First-principles data

SevenNet-l3i5 (machine-learned potential) gives YSc2Rh3Ni3In3 (Imm2) (remark: doubtful) an energy of mixing from ScRhNiIn and YRhNiIn in the F-43m structure of -4.673 meV/atom.